Relaxed structures from a DFT study of the aqueous cleavage of the Hf-O bond of Hf(OH)F2-OHf(OH)3 (a cluster model of HfO2) by H3PO4; 3 further explicit waters

They can include metastable forms and fragments. Learned potentials proposed many of the starting structures.

The reactants' complex (2 F, 13 H, 2 Hf, 12 O and 1 P atoms, singlet), relaxed in B3LYP-D4 in a continuum of water:
30
pbc="F F F"
O -3.235 2.646 -0.014
Hf -1.91 1.243 -0.45
O -0.369 2.555 -0.788
O -2.445 0.534 -2.212
O -0.39 -0.107 0.188
Hf -0.224 -2.237 0.228
O -1.796 -2.219 1.518
F 0.348 -4.093 0.641
F -1.287 -2.629 -1.39
O 2.003 0.77 1.05
P 2.839 1.073 -0.182
O 2.166 2.259 -0.98
O 4.269 1.667 0.235
O 3.144 -0.104 -1.066
O 1.439 -1.696 1.631
O -2.96 0.048 1.098
O 1.446 -2.036 -1.264
H -3.609 3.065 0.771
H -0.56 3.504 -0.805
H -3.161 0.876 -2.767
H -2.312 -2.996 1.776
H 0.426 0.357 0.514
H 1.144 2.351 -0.89
H 4.224 2.455 0.803
H 1.804 -0.762 1.502
H 2.194 -2.296 1.734
H -3.925 0.065 1.183
H -2.618 -0.881 1.326
H 2.119 -1.276 -1.185
H 1.239 -2.134 -2.206

The products' complex (2 F, 13 H, 2 Hf, 12 O and 1 P atoms, singlet), relaxed in B3LYP-D4 in a continuum of water:
30
pbc="F F F"
O -0.014 3.212 -1.857
Hf -0.636 1.531 -1.087
O -2.378 2.73 -0.182
O -1.805 0.855 -2.556
O -1.519 -0.019 0.223
Hf 1.245 -1.812 2.001
O 0.164 -0.144 2.429
F 3.034 -2.136 2.768
F 0.367 -2.906 3.397
O -0.254 -4.489 -1.299
P -0.23 -3.047 -0.904
O -1.578 -2.366 -0.733
O 0.62 -2.262 -2.016
O 0.603 -2.85 0.429
O 2.349 -0.548 0.552
O 1.013 0.332 -1.473
O 0.326 2.04 0.932
H 0.22 4.131 -2.015
H -2.182 3.604 0.196
H -2.192 -0.031 -2.607
H -0.26 -0.038 3.295
H -1.114 -0.122 1.114
H -1.57 -0.971 -0.176
H 0.725 -1.284 -1.834
H 1.846 -0.162 -0.248
H 2.957 0.136 0.872
H -2.958 2.282 0.456
H 1.639 0.627 -2.152
H 0.368 1.283 1.587
H 1.216 2.425 0.887

An intermediate (2 F, 13 H, 2 Hf, 12 O and 1 P atoms, singlet), relaxed in B3LYP-D4 in a continuum of water:
30
pbc="F F F"
O 0.374 -3.61 0.19
Hf -0.026 -1.877 1.076
O 2.048 -1.189 1.02
O -2.228 -1.785 0.998
O -0.308 -0.99 -0.889
Hf -1.237 0.842 -1.564
O 0.356 1.263 -3.1
F -2.015 -0.15 -3.108
F -2.076 2.592 -2.027
O 2.504 1.273 0.628
P 1.713 2.176 -0.286
O 1.766 3.615 0.443
O 2.218 2.313 -1.706
O 0.197 1.772 -0.301
O -2.698 0.414 -0.201
O -0.089 -2.478 2.933
O -0.248 0.253 1.884
H 0.556 -4.462 0.609
H 2.239 -0.189 0.839
H -2.705 -1.885 1.836
H 0.635 0.572 -3.721
H -0.143 -1.635 -1.594
H 1.364 4.33 -0.079
H 1.188 1.674 -2.679
H -2.546 -0.912 0.556
H -3.436 0.989 0.044
H 2.683 -1.712 0.505
H -0.295 -2.641 3.858
H 0.308 0.488 2.644
H -0.097 0.949 1.193

An intermediate (2 F, 13 H, 2 Hf, 12 O and 1 P atoms, singlet), relaxed in B3LYP-D4 in a continuum of water:
30
pbc="F F F"
O -0.764 -3.678 -0.273
Hf -0.597 -1.967 0.759
O -1.381 2.264 0.074
O -2.283 -2.135 1.843
O -1.114 -0.662 -0.624
Hf -1.157 0.933 -1.764
O 0.39 -3.143 2.511
F -0.918 0.052 -3.529
F -3.136 1.184 -1.908
O 1.067 1.909 0.971
P 1.836 1.583 -0.303
O 2.726 2.896 -0.584
O 2.736 0.374 -0.223
O 0.843 1.468 -1.494
O 1.599 -1.9 0.231
O 0.088 -0.255 2.082
O -1.145 2.976 -2.883
H -0.725 -3.778 -1.234
H -2.076 2.025 0.708
H -2.572 -1.54 2.547
H 1.264 -3.544 2.371
H 0.588 -0.468 2.885
H 3.336 2.804 -1.336
H -0.149 -3.809 2.969
H 1.88 -2.511 -0.467
H 2.055 -1.008 0.049
H -0.509 2.244 0.572
H 0.492 0.583 1.693
H -1.954 3.51 -2.945
H -0.421 3.597 -2.698

An intermediate (2 F, 13 H, 2 Hf, 12 O and 1 P atoms, singlet), relaxed in B3LYP-D4 in a continuum of water:
30
pbc="F F F"
O -0.085 -3.784 -0.105
Hf -0.479 -2.036 0.79
O -1.688 2 -0.544
O -2.302 -2.505 1.496
O -0.92 -0.913 -0.771
Hf -0.83 0.55 -2.072
O 0.282 -2.914 2.806
F -2.706 0.522 -2.759
F -0.018 -0.452 -3.585
O 0.435 2.101 0.991
P 1.557 1.819 -0.001
O 2.247 3.254 -0.247
O 2.597 0.831 0.469
O 0.948 1.387 -1.364
O 1.739 -1.595 0.716
O -0.416 -0.148 2.048
O -0.711 2.456 -3.406
H 0.307 -3.924 -0.978
H -2.505 1.734 -0.093
H -2.866 -1.959 2.059
H -0.312 -2.902 3.574
H -0.075 -0.218 2.953
H 3.026 3.22 -0.828
H 1.161 -2.661 3.135
H 2.257 -2.15 0.114
H 2.09 -0.644 0.622
H -0.992 2.149 0.165
H -0.088 0.73 1.678
H -1.52 2.872 -3.747
H -0.133 3.181 -3.115

The products' complex (2 F, 13 H, 2 Hf, 12 O and 1 P atoms, singlet), relaxed in B3LYP-D4 in a continuum of water:
30
pbc="F F F"
O -3.344 -2.538 -0.921
Hf -1.85 -1.421 -0.301
O -0.284 -2.369 -1.516
O -1.494 0.32 -1.329
O -2.996 -0.243 1.179
Hf 2.374 0.169 0.05
O 2.794 2.255 0.847
F 3.465 -0.524 1.549
F 3.862 0.676 -1.171
O -1.339 1.174 2.536
P -0.239 1.718 1.646
O 0.648 2.784 2.243
O -0.906 2.363 0.333
O 0.634 0.526 1.108
O 2.017 -1.736 -0.617
O -0.784 -2.017 1.257
O 1.091 0.79 -1.675
H -3.624 -3.401 -0.582
H 2.049 2.624 1.422
H -2.052 0.557 -2.086
H 3.116 2.967 0.273
H -2.387 0.339 1.774
H -3.703 0.333 0.845
H -1.243 1.672 -0.299
H 2.457 -2.501 -0.219
H -0.304 -2.248 -2.479
H 0.672 -2.143 -1.195
H -0.116 -1.368 1.547
H 1.381 0.639 -2.588
H 0.104 0.603 -1.629

The products' complex (2 F, 13 H, 2 Hf, 12 O and 1 P atoms, singlet), relaxed in B3LYP-D4 in a continuum of water:
30
pbc="F F F"
O 2.995 0.307 -1.94
Hf 2.108 -0.096 -0.195
O -1.425 0.592 2.164
O 0.597 1.527 -0.632
O 0.76 -1.496 -0.767
Hf -2.711 -0.459 0.981
O -1.077 -1.995 0.974
F -4.226 0.807 1.106
F -3.631 -1.775 2.15
O -1.26 -1.001 -2.689
P -2.336 -0.384 -1.86
O -1.818 0.596 -0.755
O -3.398 0.384 -2.777
O -3.189 -1.321 -0.962
O 3.234 1.778 0.595
O 3.443 -1.304 0.62
O 1.115 0.215 1.797
H 2.716 0.92 -2.633
H 0.12 0.382 1.933
H -0.356 1.21 -0.722
H -0.302 -1.837 0.323
H 0.171 -1.365 -1.543
H 0.776 2.129 -1.37
H -3.023 0.758 -3.593
H 3.239 1.936 1.554
H 4.148 1.907 0.292
H -1.616 1.506 2.42
H 4.223 -1.334 1.185
H 1.407 -0.365 2.516
H -0.685 -2.225 1.831

The reactants' complex (2 F, 13 H, 2 Hf, 12 O and 1 P atoms, singlet), relaxed in B3LYP-D4 in a continuum of water:
30
pbc="F F F"
O -2.226 0.901 1.625
Hf -1.806 -1.02 0.592
O -2.147 0.346 -1.139
O -1.65 -2.548 -0.729
O 0.053 -1.04 1.11
Hf 1.93 -1.34 0.407
O 2.736 0.446 1.025
F 3.431 -1.957 -0.796
F 2.596 -2.407 1.942
O -0.558 2.787 1.256
P 0.284 2.87 0.015
O -0.106 1.929 -1.114
O 0.172 4.388 -0.487
O 1.824 2.724 0.322
O -2.992 -1.888 1.954
O 1.336 -0.211 -1.443
O 0.917 -3.114 -0.593
H -1.575 1.678 1.472
H -1.414 1.051 -1.165
H -2.267 -2.922 -1.372
H 2.164 1.792 0.607
H -3.125 1.266 1.615
H -2.155 -0.08 -2.012
H 3.165 0.519 1.89
H -3.263 -2.816 1.945
H 0.647 4.573 -1.315
H 0.795 0.636 -1.346
H 2.004 -0.05 -2.126
H 1.302 -3.504 -1.393
H -0.072 -3.011 -0.746

An intermediate (2 F, 13 H, 2 Hf, 12 O and 1 P atoms, singlet), relaxed in B3LYP-D4 in a continuum of water:
30
pbc="F F F"
O -0.843 -2.014 1.255
Hf -0.258 -1.984 -0.63
O 1.839 -2.685 -0.019
O -1.775 -0.878 -1.414
O 0.899 0.163 0.291
Hf 0.41 2.331 -0.496
O 0.697 1.38 -2.293
F 2.316 2.765 -0.158
F -0.112 4.109 -1.151
O -0.104 0.308 2.65
P -0.876 1.617 2.522
O -2.319 1.504 2.111
O -0.863 2.382 3.937
O -0.097 2.532 1.517
O -1.673 1.558 -0.549
O -0.738 -3.765 -1.321
O 0.94 -1.155 -2.319
H -0.726 -1.285 1.901
H 2.474 -2.976 -0.694
H -1.999 -0.899 -2.356
H 0.352 1.756 -3.117
H 0.642 0.153 1.284
H 1.849 -0.04 0.243
H 0.015 2.423 4.353
H -1.767 0.62 -0.927
H -2.117 1.546 0.34
H 1.906 -3.319 0.715
H -0.825 -4.616 -0.87
H 0.88 -0.128 -2.379
H 1.872 -1.4 -2.427

An intermediate (2 F, 13 H, 2 Hf, 12 O and 1 P atoms, singlet), relaxed in B3LYP-D4 in a continuum of water:
30
pbc="F F F"
O -0.103 3.405 -1.634
Hf -0.558 1.72 -0.723
O -0.283 2.217 1.259
O -2.561 1.786 -0.656
O -1.01 -0.574 0.438
Hf 0.457 -1.517 1.955
O -0.154 0.335 2.956
F 1.709 -2.262 3.272
F -1.083 -2.502 2.702
O 0.97 -4.043 -1.783
P 0.698 -2.676 -1.259
O -0.686 -2.081 -1.562
O 1.796 -1.674 -1.846
O 0.877 -2.604 0.311
O 2.042 -0.14 1.285
O 1.348 0.787 -0.966
O -0.92 0.362 -2.549
H -0.662 4.134 -1.934
H -0.945 0.326 3.519
H -3.25 1.245 -1.063
H -0.224 1.153 2.316
H -1.914 -0.463 0.779
H -1.054 -1.212 -0.374
H 1.635 -0.72 -1.563
H 1.84 0.297 0.369
H 2.34 0.563 1.884
H 0.28 2.966 1.508
H 2.024 1.343 -1.383
H -0.8 -0.609 -2.326
H -1.808 0.438 -2.935

A reactant or product on its own (2 F, 3 H, 1 Hf, 5 O and 1 P atoms, singlet), relaxed in B3LYP-D4 in a continuum of water:
12
pbc="F F F"
O 0.285 0.096 -2.38
P 0.449 -0.817 -1.236
O -0.603 -2.004 -1.347
O 1.9 -1.465 -1.273
O 0.288 -0.218 0.181
Hf -0.487 1.106 1.483
O -1.392 2.504 0.485
F -1.852 0.255 2.581
F 0.955 1.866 2.547
H -0.637 -2.614 -0.588
H 2.143 -2.005 -0.5
H -1.049 3.297 0.046
